Simulation summary

When P at the Σ3 (112) coherent twin (symmetric tilt about [1-10]) in bcc W (solute in place of W, solute density per area 1.36 nm⁻²) is calculated with r2SCAN + Landauer transport (remark: this method missed its lab check on pure metals' clean boundaries; the functionals differ widely on the added resistance; may not be converged), the ΔγGB (specific resistance change from the clean GB) is 0.214 fΩ m², the resistance-area product is 1.21 fΩ m², the electron reflection coefficient R (mean) is 50.4 % and the area-normalized Landauer conductance is 0.4163 ×10¹⁵ S/m².